r2SCAN+rVV10 predicts that one NH3 molecule on free-standing monolayer h-BN with a 13-atom hole (the three rings about one B) whose 9 rim atoms each carry one H (at the transition state for passing through) has a highest harmonic vibrational frequency of the guest (sheet fixed) of 3565 cm-1, a 2nd highest harmonic vibrational frequency of the guest (sheet fixed) of 3562 cm-1, a harmonic wavenumber ν̃ of the 3rd highest guest mode (rigid sheet) of 3439 cm-1, an ω_harm of the guest (frozen membrane, 4th highest mode) of 1654 cm-1, an ω_harm of the guest (frozen membrane, 5th highest mode) of 1649 cm-1 and an ω_harm of the guest (frozen membrane, 6th highest mode) of 1042 cm-1.

rev-vdW-DF2 predicts that the reaction Ru(cymene)(chd)* → Ru(cymene)* + chd* on Ru(10-11) (chd: 1,3-cyclohexadiene, cymene: p-cymene) (remark: this method missed its lab check; the path may rise further; only an estimate, as no saddle converged) has a reaction barrier measured from the adsorbed reactant of 1.26 eV and a transition-state energy relative to the gas-phase reactant of -0.73 eV.

optB86b-vdW predicts that monolayer PtSe2 on a polar monolayer of CuBiP2Se6 (√3×√3 on 1×1 cells, rotated by 30°, the polar layer strained to fit, the polar layer's dipole towards PtSe2, which lies on its side with the Cu) (remark: not checked against measurements) has a VBM relative to the vacuum level above of -5.621 eV and an E_CBM − E_vac (top side) of -4.524 eV.

HSE06 ΔSCF on r2SCAN+rVV10 geometries predicts that a C atom (in a molecule with no bond to the surface; bonded to 3 H and O; one of 3 alike) of intact adsorbed SiPh(OMe)3 on (101) surface of α-cristobalite SiO2 bearing 2.4 trimethylsiloxy and 2.4 OH groups per square nanometer (surface coverage 0.61 nm⁻²) (remark: its lab check passed, but had no case like this; one of several forms of this termination) has an EB(C 1s) (adsorbate-free surface E_vac = 0, calibrated to one experimental line) of 291.41 eV.

r2SCAN gives an O atom (bonded to 1 In, 2 Ga and 1 Zn; 2.69 Å from the defect) at an O vacancy (charge +2; the missing O was bonded to 1 In, 1 Ga and 2 Zn; nearest metals Ga at 2.0 Å, Zn at 2.1 Å, Zn at 2.5 Å, In at 2.7 Å and Ga at 3.5 Å) in In-Ga-Zn oxide (amorphous, 1:3:2 metal atomic ratio) (remark: such values missed their lab check; a learned potential made the glass; includes a lasting rearrangement of the glass) a nuclear quadrupole coupling constant C_Q of ¹⁷O of 2.35 MHz and a ηQ of 0.15.

rev-vdW-DF2 gives PF3-precovered Ir(111) (2.9 PF3 per nm²) with adsorbed NO (1.03 nm² surface supercell) a shortest adsorbate-to-substrate N–Ir bond distance of 2.07 Å and a r(N–O) within the adsorbate of 1.21 Å.

PBEsol gives a single tin atom on the (110) face of copper (remark: the same calculation in r2SCAN+rVV10 missed its lab check on barriers) a lowest hopping diffusion barrier of 0.262 eV, an activation energy for surface diffusion by hopping, second-lowest-barrier direction of 1.274 eV and a surface exchange barrier of 0.335 eV.

TASK predicts that C substituting for Si near the SiO2/4H-SiC interfaces on the (0001) and (000-1) faces, model 3 (interface 1: SiO2 on the (0001) Si-polar face of 4H-SiC, site 5.8 Å into the 4H-SiC, 4 C neighbours) (remark: one site in one model; shallow levels aren't counted) has an energetically favored charge state across the whole 4H-SiC bandgap of 0.00 e.

r2SCAN+rVV10 predicts that In-doped zinc-blende Zn0.67Mg0.33O (8.33% of cation sites) with 4.17% compensating cation vacancies (fully relaxed, single Zn26Mg16In4O48 SQS) has an O effective coordination number of 3.8 and a mean bond length at O sites of 1.974 Å.

RPBE on r2SCAN geometries predicts that vacancy-mediated silver diffusion in trigonal Ni2Al3 (space group No. 164) (replacing aluminum, with an aluminum-site vacancy as its partner) (remark: not checked against measurements; the host rearranges differently round the pair and the lone vacancy; in the lowest pair an atom of Ni has filled the Al vacancy and left its own site empty) has a vacancy–solute binding energy, positive for attraction of 0.19 eV.

PBEsol predicts that perovskite BaTiO3 with 1 Cd for Ba in 8 formula units (stress-free, space group Amm2, pseudocubic axes a ≤ b ≤ c) (remark: not checked against measurements; functionals give different space groups; the cell is polar, so this may be a frozen ferroelectric's response; includes local shifts around the defects) has an ionic dipole moment per unit volume from formal charges of 28.4 μC/cm2.

PBEsol gives the band of the O-H stretch of OH bonded to Ga and In (one mode per cell) at the reacting site after the step O-H* + O-SiH2(NHtBu)* → (O)2SiH2* + tBuNH2 (earlier: SiH2(NHtBu)2 binds at O-H and loses NHtBu as tBuNH2) on amorphous InGaZnO4 surface model (OH coverage = 6.9 nm⁻²) (1.2 nm² supercell) (remark: one small patch, and a learned potential made the glass; the product may have lower forms) a d_avg of the bonds involved in the stretching mode of 0.975 Å.

rev-vdW-DF2 predicts that the band of the O-H stretch of OH bonded to two Hf (one mode per cell) at the reacting site before the step O-H* + O-HfCl3* → (O)2HfCl2* + HCl (earlier: HfCl4 binds at O-H and loses Cl as HCl; one surface proton had also moved) on OH-terminated monoclinic HfO2(001) (7.6 bridging OH nm⁻²) (1.1 nm² supercell) (remark: not checked against measurements) has an infrared band strength per cell for out-of-plane polarisation of 23 km/mol.

r2SCAN+rVV10 gives tetragonal (P42/nmc) HfO2 with Mg on 6.25% of the cation sites and compensating vacancies on 3.12% of the O sites (clamped to the polar phase's (001) plane at -2% biaxial strain, in its own lowest orientation, one quasi-random Hf30Mg2O62 cell) (remark: this method missed its lab check; the tetragonal cell is distorted, and is tetragonal only on average) a ΔE relative to the polar Pca2_1 film of 3.6 meV per formula unit.

rev-vdW-DF2 predicts that atomic N on the Mo(111) surface (the most weakly bound atom of an adsorbed layer of 5.8 N atoms/nm² (3 per cell), with the others left on the surface, most stable site) has a vertical offset of N above the highest atoms of the clean substrate of 0.38 Å, a nearest-neighbor N–Mo distance of 1.96 Å, a shortest distance from this nitrogen atom to another nitrogen atom of the layer of 4.45 Å and a N Bader charge of -1.28 e.

HISS gives phosphorus on the silicon site next to a silicon vacancy (PSi–VSi) in zinc-blende Si0.5Ge0.5 (alloy with ordered site occupancy, spin-only moment 0 μ_B at charge state +1, 1 μ_B at charge state 0) (remark: the same atoms are lower as another defect; the spin is unsure; a lower electronic state was found; the carrier changes its orbital on the way; from an extrapolated curve; such barriers missed their lab check, and real ones can be far lower) a classical hole capture barrier at charge 0 from the configuration coordinate diagram of 0.00 eV.

PBE0-D3(BJ) on r2SCAN+rVV10 geometries predicts that the reaction Si-C + HCl → Si-Cl + H-C of one molecule with one Si-C bond in amorphous SiOCN with 11% H (modelled as Si40O40N18C10H14) (at one 2.02 Å bond picked as typical, with the attacked Si bonded to 2 O and 2 C, and the leaving C to 4 Si at angles of 100°, 110° and 122° to the bond) (remark: the glass is a bond-switching model) has a theoretical supercell bandgap at the Γ point prior to insertion of the molecule of 6.46 eV, a theoretical band gap Eg of the simulation cell (Γ point, pre-reactive complex) of 6.55 eV and a theoretical Γ–Γ gap of the periodic cell in the product configuration of 6.17 eV.

r2SCAN gives C on O's site in HfZrO4 (space group Pc) (on the O site with 2 Hf + 2 Zr neighbours at a mean 2.19 Å, net spin 1 μB at charge +3 and 0 μB at charge +2) (remark: it has rearranged away from the named sites) a generalized coordinate change ΔQ, charge states +3/+2 of 3.14 amu^½ Å and a peak atomic displacement for the +3/+2 charge-state pair of 0.18 Å.

binary-encounter-Bethe (BEB) theory on Hartree-Fock orbitals with an ωB97M-V threshold gives gaseous Ru(Me-amd) (name: (N,N'-dimethylacetamidinato)ruthenium) (remark: not checked against measurements; its ionization threshold is unsure; a ground state's spin is unsure) a kiz (Maxwellian, Te = 2 eV) of 1.5e-15 m³/s and a kiz (Maxwellian, Te = 3 eV) of 7.8e-15 m³/s.

PBEsol predicts that Ir_3/m-WO3(001) (clean surface) (without surface reaction) (remark: the same calculation in r2SCAN+rVV10 missed its lab check) has an energy of the heaped or upright form relative to the flat-lying form of 0.90 eV.

RPBE//rev-vdW-DF2 predicts that SiBrCl2* → SiCl2* + Br* on Si-terminated ZrSi2(021) (c < a < b) has a reaction barrier measured from the adsorbed reactant of 0.47 eV.

r2SCAN gives an O atom (bonded to 4 In at 2.12 to 2.63 Å) in amorphous In-Zn oxide (In:Zn = 5:1) (defect-free, quenched sample 4) (remark: such values missed their lab check; a learned potential made the glass) a nuclear quadrupole coupling constant C_Q of ¹⁷O of 3.17 MHz and a ηQ of 0.21.

r2SCAN+rVV10 predicts that the ligand transfer Cl* + Hdmae → dmae* + HCl (dmae = 2-dimethylaminoethoxide), which hands dmae to a top Cu atom (originally bonded to 3 Cl) on (110)-oriented CuCl surface (surface unit cell of 1.60 nm²) (remark: other bonds change too; the whole slab distorted, so it may not be the real surface) has a ZPE contribution to the adsorption energy of the unreacted adsorbed state of 0 eV.

HSE06 at r2SCAN's lattice predicts that Ag on Cd's site next to P on Te's site in zinc-blende CdTe (space group F-43m) (charge -1, C3v symmetry, local vibrational mode: the highest of 2, 2-fold degenerate) has a harmonic vibrational frequency (64-site supercell, single k-point) of 289 cm-1.